Simulation summary

According to r2SCAN, the (100) surface of orthorhombic TmAu3 intermetallic [#59] (TmAu3 termination above TmAu3) has a Δz of surface Tm (positive away from the slab center) of -0.13 angstrom and a Δz of surface Au (positive away from the slab center) of 0.04 angstrom. According to r2SCAN, the (101) surface of tetragonal Ba3GeO5 [#130] (half a layer of O termination above O, O, Ba2O, O, Ba2Ge2, O, Ba2O, O, O, 2 O and O) has a Δz of surface O (positive away from the slab center) of -0.55 angstrom. At the r2SCAN level, the (021) surface of monoclinic iron germanide Fe6Ge5 [#12] (Ge (out of 3 Ge) termination above 2 Ge (out of 3 Ge) and 2 Fe) shows a Δz of surface Ge (positive away from the slab center) of 0.09 angstrom. At the r²SCAN+rVV10 level, the (10-11) surface of Sr3Se2S [P-3m1] (ending in half a plane of S over Sr) shows a Δz of surface S (positive away from the slab center) of -0.14 angstrom. According to r2SCAN, the (001) surface of monoclinic Ba8PtAu2 intermetallic [#12] (Au termination above 4 Ba) has a Δz of surface Au (positive away from the slab center) of -2.06 angstrom. According to r2SCAN, the (010) surface of monoclinic Cu2BS3 [#9] (BS2 termination above Cu) has a Δz of surface B (positive away from the slab center) of -0.47 angstrom. According to r²SCAN+rVV10, the (110) surface of orthorhombic palladium telluride PdTe2 [#64] (Te termination above Pd) has a Δz of surface Te (positive away from the slab center) of -0.29 angstrom. At the r2SCAN level, the (10-14) surface of ilmenite-type ZnSnO3 (O termination above 2 O) shows a Δz of surface O (positive away from the slab center) of 0.00 angstrom.